Computed values

Al₂C [P6₃/mmc, #194]; PET-MAD-S 1.6 (machine-learned potential); enthalpy of formation -0.08 eV per atom
SnPtCa₂ [P4/mmm, #123]; PET-OMAD-S (machine-learned potential) (remark: without LO-TO splitting); highest-frequency Γ mode without LO–TO splitting 214 1/cm
B1 zirconium nitride, -2.4% equibiaxial strain in (111), other strain components zero; AM05; density of states N(E) averaged over approximately EF ± 0.2 eV 0.305 states/eV per atom; mean carrier speed at the Fermi energy 10.62 10⁵ m/s; strain energy per atom 27.63 meV per atom; ⟨σ∥⟩ (tension positive) -16.27 GPa
ZnCoHf₂Ge₂ [P3m1, #156]; DFT (PBEsol); basal-plane ρλ 17.32 10⁻¹⁶ Ω m²; ρλ along the c-axis 26.39 10⁻¹⁶ Ω m²; Poisson's ratio (Voigt–Reuss–Hill average) 0.286; isotropic aggregate VP 4.704 km/s; transverse acoustic velocity vT in polycrystalline form 2.575 km/s; Debye temperature derived from elastic moduli 341.7 K
ordered TaAs₁.₂₅P₀.₇₅ [P1, #1]; PET-OMAD-S (machine-learned potential); transverse acoustic velocity vT in polycrystalline form 3.089 km/s; Debye temperature derived from elastic moduli 397.3 K
ordered MgMnSe₀.₅Te₁.₅ [P4̄m2, #115]; r2SCAN meta-GGA (remark: not the ground state); cell volume per atom 31.2 Å^3/atom
LiScSTe [R3̄m, #166]; PET-OMat-S (machine-learned potential) (remark: without LO-TO splitting); highest-frequency Γ mode without LO–TO splitting 322 1/cm
ordered MgTe₀.₂₅Se₀.₇₅ [Pm3̄m, #221]; DFT (PBEsol); calculated min. direct gap 1.202 eV